Calculated properties

GGA-PBEsol run on Mg2Cd2I5Cl3, 2D form finished: mixing enthalpy ΔH_mix with respect to MgCdCl4 and MgCdI4 in the same 2D structure = 6.549 meV per atom
GGA-PBEsol run on MgCdI3Cl, 2D form finished: mixing enthalpy ΔH_mix with respect to MgCdCl4 and MgCdI4 in the same 2D structure = 6.984 meV per atom